[r2SCAN+rVV10] AlFe9Si6 [C2/m], far pair (remark: doubtful): total magnetization of the cell = 30.39 μB